Calculated properties

bare Ge(111)-(2×2) surface with adatoms, reaction Ga(CH3)3(g) → Ga(CH3)2* + CH3* (dissociative adsorption; Ga(CH3)2 goes to the Ge rest atom and CH3 to the Ge adatom) at an adatom and the nearest rest atom (bare Ge and bare Ge), 1.66 nm² cell by r2SCAN+rVV10 → zero-point correction to the activation barrier (from the adsorbed state) -0.02 eV, zero-point correction to the transition-state energy (relative to the separated reactants) -0.01 eV, zero-point correction to the adsorption energy before reaction 0.01 eV, zero-point correction to the reaction energy (from the separated reactants to the product) 0.04 eV